Computed values

With r2SCAN, we obtain for C11b WSi<sub>2</sub> with Sb substituted on Si sites at the (103)[010] symmetric tilt grain boundary (areal solute density 1/1.00 nm⁻²) (remark: not checked against measurements) a Rice-Wang change in the work of separation per solute atom (negative if embrittling) (solute at its most stable site on either fracture surface) of -2.48 eV, a change in the work of separation per area (solute at its most stable site on either fracture surface) of -0.40 J/m² and a free-surface segregation energy from a substitutional site in bulk WSi2 (negative if bound) (solute at its most stable site on either fracture surface) of -2.92 eV. Calculations on CH<sub>3</sub>O adlayer on Al-terminated RuAl(100) (slab area 1.07 × 10⁻¹⁴ cm² per cell) with RPBE//rev-vdW-DF2 (remark: not checked against measurements; the surface itself rearranges; at best metastable in rev-vdW-DF2; a forced packing, past saturation; may be far too high, as forms that rebuild the surface were set aside) yield a mean formation energy per adsorbate (14.0 per nm², against CH4(g), H2O(g) and H2(g)) of 1.95 eV and a mean formation energy per adsorbate (14.9 per nm², against CH4(g), H2O(g) and H2(g)) of 2.24 eV. Calculations on interstitial N in W in Im-3m (under 1 bar each of NH3 and H2, if no compound forms) with r²SCAN+rVV10 on rescaled r²SCAN geometries (remark: the same calculation in r2SCAN missed its lab check on heats of solution) yield a log10 of the solubility in N atoms per host atom (100 °C) of -26.2, a log10 of the solubility in N atoms per host atom (400 °C) of -13.7 and a log10 of the solubility in N atoms per host atom (800 °C) of -7.7. With ωB97X-D3(BJ), we obtain for the product complex for the gas-phase ligand-exchange reaction WF<sub>6</sub> + AlH(CH<sub>3</sub>)<sub>2</sub> → WHF<sub>5</sub> + Al(CH<sub>3</sub>)<sub>2</sub>F (2S+1 = 1) a Al-F distance (bond that the reaction forms) of 1.84 Å and a Al-F Mayer bond order (bond that the reaction forms) of 0.55. Calculations on the gas-phase dissociative ionization e⁻ + MoCl(OMe) → MoCl⁺ + OCH3 + 2 e⁻ with B2GP-PLYP-D3(BJ)//ωB97X-D3(BJ) (remark: not checked against measurements) yield a thermochemical threshold energy at 0 K of 11.70 eV. Calculations on an O atom (bonded to 3 In; 3.58 Å from the defect) at interstitial H (charge -1; as a hydroxyl; nearest metals Zn at 2.7 Å, In at 2.8 Å, In at 2.8 Å, In at 2.8 Å and Zn at 2.9 Å) in amorphous In-Ga-Zn-O (In:Ga:Zn = 5:1:3) with r2SCAN (remark: such values missed their lab check; a learned potential made the glass; it may ionize in a larger cell; metals trap two of the electrons, and in HSE06 such forms are almost never as stable as charge +1; includes a lasting rearrangement of the glass) yield a quadrupole coupling C_Q of ¹⁷O of 4.82 MHz and a field-gradient asymmetry η of 0.42. Calculations on a C atom (bonded to 3 H and C; 3.4 Å above the adsorbate-free surface's top heavy atom; one of 3 alike) of intact adsorbed Si(OEt)4 on pristine Rh(111) (areal coverage of 1.01 per square nanometer) with PBEsol ΔSCF on r²SCAN+rVV10 geometries (remark: not checked against measurements; the hole is probably overscreened in this small cell) yield a core-level C 1s binding-energy shift (relative to C bonded to 3 H and C in gaseous Si(OEt)4, after adding the adsorbate-free surface's work function) of -0.17 eV. With harmonic transition-state theory on r²SCAN+rVV10//rev-vdW-DF2, we obtain for the surface reaction (CH<sub>3</sub>)<sub>3</sub>CNH(ads) + O(ads) → (CH<sub>3</sub>)<sub>3</sub>CN(ads) + OH(ads) on Mo(110) (remark: the same calculation in rev-vdW-DF2 missed its lab check on barriers) a log10 of the forward rate constant in s⁻¹ (200 °C, per site at unit coverages) of 4.3, a log10 of the forward rate constant in s⁻¹ (300 °C, per site at unit coverages) of 5.9, a log10 of the forward rate constant in s⁻¹ (400 °C, per site at unit coverages) of 7.0 and a log10 of the backward rate constant in s⁻¹ (300 °C, per site at unit coverages) of 4.9.